Calculated properties

amorphous form of InGaZnO4, O atom (bonded to 1 Ga and 2 Zn; 3.92 Å from the defect) at an O vacancy (charge +2; the missing O was bonded to 1 In, 1 Ga and 2 Zn; nearest metals Zn at 1.9 Å, Ga at 2.1 Å, Zn at 2.5 Å, In at 3.0 Å and Ga at 3.1 Å)
functional: HSE06 on r2SCAN geometries
remark: such values missed their lab check; a learned potential made the glass
¹⁷O quadrupolar coupling constant C_Q: 5.69 MHz

amorphous multicomponent oxide with In, Ga and Zn cations in a mole ratio of 4:2:3, O atom (bonded to 3 In and 1 Ga; 2.93 Å from the defect) at an O vacancy holding one H (charge +1; as H on metal; the missing O was bonded to 2 In and 1 Ga; nearest metals Ga at 1.6 Å, In at 2.1 Å, In at 2.9 Å, In at 3.1 Å and Ga at 3.2 Å)
functional: r2SCAN
remark: such values missed their lab check; a learned potential made the glass
¹⁷O quadrupolar coupling constant C_Q: -2.85 MHz
quadrupole asymmetry parameter η: 0.61

amorphous multicomponent oxide with In, Ga and Zn cations in a mole ratio of 1:1:4, O atom (bonded to 1 In and 3 Zn; 3.15 Å from the defect) at an O vacancy holding one H (charge -1; as H on metal; the missing O was bonded to 4 Zn; nearest metals Zn at 1.9 Å, Zn at 2.1 Å, Zn at 2.1 Å, Zn at 2.8 Å and Zn at 3.0 Å)
functional: r2SCAN
remark: such values missed their lab check; a learned potential made the glass; it may ionize in a larger cell; metals trap two of the electrons, and in HSE06 such forms are almost never as stable as charge +1; the sign means little, as η is near 1
¹⁷O quadrupolar coupling constant C_Q: -3.58 MHz
quadrupole asymmetry parameter η: 0.91

amorphous form of Ga2O3, O atom (bonded to 3 Ga; 2.65 Å from the defect) at an O vacancy holding one H (charge -1; as H on metal; the missing O was bonded to 3 Ga; nearest metals Ga at 1.5 Å, Ga at 1.7 Å, Ga at 2.2 Å, Ga at 2.9 Å and Ga at 3.4 Å)
functional: HSE06 on r2SCAN geometries
remark: such values missed their lab check; a learned potential made the glass; metals trap two of the electrons, and in HSE06 such forms are almost never as stable as charge +1; includes a lasting rearrangement of the glass
¹⁷O quadrupolar coupling constant C_Q: 5.20 MHz

amorphous In-Ga oxide (In:Ga = 1:1), O atom (bonded to 3 In and 1 Ga at 2.03 to 2.18 Å), defect-free, quenched sample 4
functional: HSE06 on r2SCAN geometries
remark: such values missed their lab check; a learned potential made the glass
¹⁷O quadrupolar coupling constant C_Q: 2.24 MHz

amorphous multicomponent oxide with In, Ga and Zn cations in a mole ratio of 4:1:1, O atom (bonded to 2 In and 2 Ga; 2.59 Å from the defect) at an O vacancy holding one H (charge +1; as H on metal; the missing O was bonded to 3 In and 1 Ga; nearest metals In at 2.2 Å, In at 2.3 Å, Zn at 2.8 Å, In at 2.8 Å and Ga at 3.3 Å)
functional: LAK on r2SCAN geometries
remark: such values missed their lab check; a learned potential made the glass
¹⁷O quadrupolar coupling constant C_Q: -2.37 MHz

amorphous multicomponent oxide with In, Ga and Zn cations in a mole ratio of 3:1:2, O atom (bonded to 3 In and 1 Zn; 3.46 Å from the defect) at an O vacancy holding one H (charge +1; as H on metal; the missing O was bonded to 1 In, 1 Ga and 2 Zn; nearest metals Zn at 2.0 Å, Zn at 2.0 Å, In at 2.5 Å, Ga at 2.9 Å and Ga at 3.2 Å)
functional: HSE06 on r2SCAN geometries
remark: such values missed their lab check; a learned potential made the glass
¹⁷O quadrupolar coupling constant C_Q: -2.47 MHz

amorphous multicomponent oxide with In, Ga and Zn cations in a mole ratio of 5:1:6, O atom (bonded to 2 In and 3 Zn; to 2 In and 2 Zn without the defect; 3.98 Å from the defect) at an O vacancy holding two H (charge +2; as one H on metal and a hydroxyl; the missing O was bonded to 1 In and 3 Zn; nearest metals Zn at 1.8 Å, In at 2.0 Å, Zn at 2.4 Å, Zn at 2.4 Å and In at 3.6 Å)
functional: HSE06 on r2SCAN geometries
remark: such values missed their lab check; a learned potential made the glass; includes a lasting rearrangement of the glass
¹⁷O quadrupolar coupling constant C_Q: -3.03 MHz

amorphous multicomponent oxide with In, Ga and Zn cations in a mole ratio of 5:1:3, O atom (bonded to 2 In, 1 Ga and 1 Zn at 1.89 to 2.42 Å), undefected host, quenched structure no. 4
functional: r2SCAN
remark: such values missed their lab check; a learned potential made the glass
¹⁷O quadrupolar coupling constant C_Q: 3.82 MHz
quadrupole asymmetry parameter η: 0.35

amorphous multicomponent oxide with In, Ga and Zn cations in a mole ratio of 3:1:1, O atom (bonded to 3 In and 1 Zn; to 2 In and 1 Zn without the defect; 1.91 Å from the defect) at an O vacancy holding one H (charge -1; as H on metal; the missing O was bonded to 2 In and 1 Zn; nearest metals In at 1.6 Å, In at 2.1 Å, In at 2.2 Å, Zn at 2.6 Å and Zn at 3.1 Å)
functional: r2SCAN
remark: such values missed their lab check; a learned potential made the glass; it may ionize in a larger cell; metals trap two of the electrons, and in HSE06 such forms are almost never as stable as charge +1
¹⁷O quadrupolar coupling constant C_Q: 3.70 MHz
quadrupole asymmetry parameter η: 0.48

a-In-Zn-O (cation ratio In:Zn = 1:1), O atom (bonded to 3 In and 1 Zn; 3.91 Å from the defect) at interstitial H (charge -1; as a hydroxyl; nearest metals In at 2.6 Å, In at 2.7 Å, In at 2.7 Å, Zn at 2.9 Å and Zn at 3.1 Å)
functional: r2SCAN
remark: such values missed their lab check; a learned potential made the glass; metals trap two of the electrons, and in HSE06 such forms are almost never as stable as charge +1; includes a lasting rearrangement of the glass
¹⁷O quadrupolar coupling constant C_Q: -1.64 MHz
quadrupole asymmetry parameter η: 0.89

amorphous multicomponent oxide with In, Ga and Zn cations in a mole ratio of 1:1:2, O atom (bonded to 1 In, 1 Ga and 1 Zn at 1.78 to 2.10 Å), undefected host, quenched structure no. 5
functional: r2SCAN
remark: such values missed their lab check; a learned potential made the glass; the sign means little, as η is near 1
¹⁷O quadrupolar coupling constant C_Q: 4.12 MHz
quadrupole asymmetry parameter η: 0.99

amorphous multicomponent oxide with In, Ga and Zn cations in a mole ratio of 1:3:2, O atom (bonded to 1 In, 1 Ga and 1 Zn; 3.11 Å from the defect) at an O vacancy holding two H (charge 0; as two H on metals; the missing O was bonded to 2 In, 1 Ga and 1 Zn; nearest metals In at 1.6 Å, Ga at 1.8 Å, Zn at 2.7 Å, In at 3.3 Å and Ga at 3.8 Å)
functional: HSE06 on r2SCAN geometries
remark: such values missed their lab check; a learned potential made the glass; the structure isn't a minimum in HSE06; includes a lasting rearrangement of the glass
¹⁷O quadrupolar coupling constant C_Q: 5.26 MHz

a-Ga-Zn-O (cation ratio Ga:Zn = 5:1), O atom (bonded to 2 Ga and 1 Zn; to 3 Ga without the defect; 2.91 Å from the defect) at an O vacancy holding one H (charge +1; as H on metal; the missing O was bonded to 3 Ga; nearest metals Ga at 1.8 Å, Ga at 2.0 Å, Ga at 2.0 Å, Zn at 3.2 Å and Ga at 3.4 Å)
functional: HSE06 on r2SCAN geometries
remark: such values missed their lab check; a learned potential made the glass; includes a lasting rearrangement of the glass
¹⁷O quadrupolar coupling constant C_Q: -6.04 MHz

amorphous In-Ga-Zn oxide (In:Ga:Zn = 2:2:1), O atom (bonded to 3 In and 1 Ga at 1.94 to 2.36 Å), defect-free, quenched sample 1
functional: LAK on r2SCAN geometries
remark: such values missed their lab check; a learned potential made the glass
¹⁷O quadrupolar coupling constant C_Q: 2.72 MHz

amorphous multicomponent oxide with In, Ga and Zn cations in a mole ratio of 2:1:1, O atom (bonded to 1 In, 1 Ga and 1 Zn at 1.85 to 2.19 Å), undefected host, quenched structure no. 3
functional: r2SCAN with semicore states
remark: such values missed their lab check; a learned potential made the glass
¹⁷O quadrupolar coupling constant C_Q: 3.47 MHz

amorphous multicomponent oxide with In, Ga and Zn cations in a mole ratio of 2:1:2, O atom (bonded to 1 In and 3 Zn; 3.96 Å from the defect) at interstitial H (charge -1; as a hydroxyl; nearest metals Zn at 2.5 Å, In at 2.7 Å, Ga at 2.7 Å, Ga at 2.9 Å and Ga at 3.0 Å)
functional: HSE06 on r2SCAN geometries
remark: such values missed their lab check; a learned potential made the glass; it may ionize in a larger cell; metals trap two of the electrons, and in HSE06 such forms are almost never as stable as charge +1; includes a lasting rearrangement of the glass
¹⁷O quadrupolar coupling constant C_Q: 2.73 MHz

a-In-Ga-O (cation ratio In:Ga = 3:1), O atom (bonded to 2 In and 1 Ga; to 2 In and 2 Ga without the defect; 2.48 Å from the defect) at an O vacancy holding one H (charge -1; as H on metal; the missing O was bonded to 2 In and 1 Ga; nearest metals In at 2.0 Å, In at 2.0 Å, In at 3.4 Å, In at 3.4 Å and In at 3.5 Å)
functional: HSE06 on r2SCAN geometries
remark: such values missed their lab check; a learned potential made the glass; metals trap two of the electrons, and in HSE06 such forms are almost never as stable as charge +1
¹⁷O quadrupolar coupling constant C_Q: 4.57 MHz

amorphous form of In2O3, O atom (bonded to 4 In; 3.99 Å from the defect) at an O vacancy holding one H (charge +1; as H on metal; the missing O was bonded to 3 In; nearest metals In at 2.2 Å, In at 2.2 Å, In at 2.3 Å, In at 3.8 Å and In at 3.8 Å)
functional: HSE06 on r2SCAN geometries
remark: such values missed their lab check; a learned potential made the glass
¹⁷O quadrupolar coupling constant C_Q: 2.56 MHz

amorphous In-Ga-Zn oxide (In:Ga:Zn = 2:3:1), O atom (bonded to 2 In, 1 Ga and 1 Zn at 1.98 to 2.27 Å), defect-free, quenched sample 2
functional: HSE06 on r2SCAN geometries
remark: such values missed their lab check; a learned potential made the glass
¹⁷O quadrupolar coupling constant C_Q: 2.23 MHz

a-In-Ga-O (cation ratio In:Ga = 1:5), O atom (bonded to 1 In and 3 Ga; 2.61 Å from the defect) at an O vacancy holding one H (charge +1; as H on metal; the missing O was bonded to 1 In and 2 Ga; nearest metals Ga at 1.8 Å, In at 2.2 Å, Ga at 2.3 Å, Ga at 3.4 Å and Ga at 3.7 Å)
functional: HSE06 on r2SCAN geometries
remark: such values missed their lab check; a learned potential made the glass
¹⁷O quadrupolar coupling constant C_Q: 2.50 MHz